r²SCAN gives a dilute Os impurity in rhombohedral C5MoTi4 [R-3m] an enthalpy of dissolution per Os atom of 1.41 eV, an E_sol(Os) at the solubility limit of 1.41 eV and a relaxation volume of the Os solute of -1.6 Å^3. a search for hops corrected in HSE06 (with a learned potential, which alone relaxed some or all structures) predicts that tetragonal tricalcium aluminate [I4/mmm] has a HSE06-calculated migration energy E_m of Cu_i along the easiest route of 0.605 eV.